{"compound": "AlFI₂ on Al/Rh-terminated RhAl(110)", "method": "rev-vdW-DF2", "remark": "a bond is so stretched that an adsorbate may be little more than its pieces; some starts fell apart, so it may be short-lived", "shortest interfacial Al–Rh bond, adsorbate Al to surface Rh [angstrom]": 2.42, "shortest Al-Al bond length at the adsorbate/surface interface [angstrom]": 2.88, "shortest interfacial I–Rh bond, adsorbate I to surface Rh [angstrom]": 2.74, "shortest interfacial I–Al bond, adsorbate I to surface Al [angstrom]": 2.94, "Al–F bond distance in the adsorbate [angstrom]": 1.66}
{"compound": "AlH₂F adsorbed on the Rh(111) surface", "method": "rev-vdW-DF2", "remark": "a bond is so stretched that an adsorbate may be little more than its pieces", "shortest interfacial Al–Rh bond, adsorbate Al to surface Rh [angstrom]": 2.44, "shortest interfacial H–Rh bond, adsorbate H to surface Rh [angstrom]": 1.61, "Al–F bond distance in the adsorbate [angstrom]": 1.66}